Computed values

Dy<sub>2</sub>O<sub>3</sub> (space group No. 206), H<sub>O</sub> defect, with the pure elements as reservoirs
functional: HSE
remark: the guest's 4f shell is frozen; not checked against measurements
defect formation enthalpy with the Fermi energy at midgap: 3.76 eV
lowest-formation-energy charge state at midgap: 1 e
defect formation energy ΔH<sub>D</sub>,q (q = +1, E<sub>F</sub> = E<sub>V</sub>): 1.02 eV
defect formation energy ΔH<sub>D</sub>,q (q = -1, E<sub>F</sub> = E<sub>V</sub>): 10.68 eV